DFT results

r²SCAN+rVV10 predicts that the reaction Si-CH3 + NH3 → Si-NH2 + CH4 of one molecule with one Si-CH3 bond in a-SiC:H with 42 at.% H (modeled as Si$_{40}$C$_{44}$H$_{60}$) (at one 1.87 Å bond picked for a low transition state, with the attacked Si bonded to 1 H and 3 C, and the leaving C to 3 H and 1 Si at angles of 107°, 112° and 114° to the bond, in the product) (remark: the glass is a bond-switching model) has a Si···N separation of the attacked centre and the guest molecule's N of 1.73 angstrom.

PBEsol on HSE06 geometries gives interstitial C in 3C-SiC (F-43m) (3C polytype, charge +1, spin 1/2, about D2 symmetry) a total spin population on the C atoms of 0.79 electrons and a total spin population on the Si atoms of 0.21 electrons.

r²SCAN on r²SCAN+rVV10 geometries predicts that a Cl atom (bonded to Mo, and to Ir of the surface; Cl-Mo 2.82 Å, Cl-surface Ir 2.36 Å) of intact adsorbed MoOCl4 on bare Ir(111) (coverage 0.98 per nm²) (remark: partly dissociated, with a bond stretched by over 18%; at best metastable, as a reacted form is lower) has an atoms-in-molecules (AIM) charge on Cl in the ground state of -0.45 e, a Bader atomic charge q(Cl) in the core-hole final state, hole charge counted of 0.01 e and a number of electrons gained by the adsorbate on core-hole formation from Bader analysis, which overestimates the charge transfer of 0.68.

r2SCAN predicts that Al at the Ga position (Al$_\text{Ga}$) in monoclinic InGaZnO$_4$ (P2/m) (Ga and Zn ordered in rows, charge 0, Cs symmetry, local vibrational mode: the only one, mainly a stretch of O-Al) (remark: may lie within the host's longitudinal optical band) has a fractional contribution to the kinetic energy of the mode from one oxygen atom located 1.80 Å from the defect aluminum of 0.41 and a fraction of the mode's kinetic energy localized on the defect's Al atom of 0.25.